First-principles data

At the SevenNet-0+D3(BJ) (machine-learned potential) level, ZrP2O6F2 (space group P-3m1) (under biaxial strain of +2% in the (0001) plane) (remark: without LO-TO splitting) shows a highest optical phonon frequency at Γ of 1065 cm-1.